DFT results

Pd₅Au₂Sb [I4/mmm, no. 139] by v2-sregTM → near-Fermi-level density of states (DOS, window half-width ≈ 0.2 eV) 0.427 states/eV per atom
CrCo2Zn2 [I4/mmm] by r2SCAN → unit-cell edge length a 2.585 Å, lattice parameter c 17.28 Å
K3VO8 [I-42m], W substituting for V, 1 in 4 by N12 → net spin magnetization integrated over the cell 1 Bohr magnetons, highest spin moment of any atom 0.442 Bohr magnetons
GeSi₃C [R-3m, no. 166] by PBEsol → formation energy from the elements 0.39 eV atom⁻¹